DFT results

| Crystal | Symmetry | Theory | Result |
|---|---|---|---|
| MoNi3 | Pm-3m | DFT (PBEsol) | ρ_calc 9.736 g/cm³; mean NN distance 2.541 Å; length of lattice vector a 3.593 Å; mean Ni–neighbor distance (12 nearest neighbors) 2.541 Å |
| ZrMnZn3Hg | R3m | DFT (r2SCAN) | calculated energy gap 0.00 eV |